Simulation summary

compound	symmetry	case	functional	remark	maximum zone-center phonon frequency (no LO-TO splitting) [cm-1]
TaIr	Pm-3m	-	LDA	without LO-TO splitting	71
Cr5Cu	P4/mmm	-	BEEF-vdW	without LO-TO splitting	329
Cd2LaRh	Cmcm	-	PET-MAD-S 1.6 (machine-learned potential)	without LO-TO splitting	155
Au3Ag6In2	C2/m	-	MACE-MPA-0 (machine-learned potential)	without LO-TO splitting	133
LaPSbY	R3m	-	HSE06	without LO-TO splitting	235
ordered In0.25Ga0.75As0.25Sb0.75	Amm2	-	PBEsol	without LO-TO splitting	229
Al4GaSb5	I-4	-	PET-MAD-S 1.6 (machine-learned potential)	without LO-TO splitting	307
C2V5Zn	Immm	-	PBEsol	without LO-TO splitting	667
ErIr4Mg	F-43m	-	MACE-MPA-0 (machine-learned potential)	without LO-TO splitting	232
Mg4Ta2Ni3Pd3	P4/mmm	-	PET-OMat-S (machine-learned potential)	without LO-TO splitting	340
Cr6SiW	Pm-3	-	HSE06	without LO-TO splitting	384
ordered Zn0.6Hg0.4S0.8Te0.2	Imm2	-	PET-OMat-S (machine-learned potential)	without LO-TO splitting	282
Ni2Sc2Se7	Fd-3m	-	PET-OMAD-S (machine-learned potential)	without LO-TO splitting	283
In2Lu6Zn	P-62m	-	PET-OMat-S (machine-learned potential)	without LO-TO splitting	141
Sn3As4	P-43m	at 3 GPa	r2SCAN	without LO-TO splitting	236
NiPdSr2	P63/mmc	-	PBEsol	without LO-TO splitting	233
FeNiAl2	P4/mmm	-	HSE12	without LO-TO splitting	428
MgCdPbSnTe4	P2/m	-	MACE-MPA-0 (machine-learned potential)	without LO-TO splitting	163
Al3As3Ga4P4	Imm2	-	PBEsol	without LO-TO splitting	447
Hf3Ir	Pm-3n	-	SOGGA	without LO-TO splitting	218
Co2HfP2	P-3m1	-	PET-OMat-S (machine-learned potential)	without LO-TO splitting	407
C5H6O2	P21/c	4.5 GPa	rVV10	without LO-TO splitting	3183
Ge3TaTi2	Cmmm	-	PET-MAD-S 1.6 (machine-learned potential)	without LO-TO splitting	298
CoSiTa	F-43m	-	LDA	without LO-TO splitting	349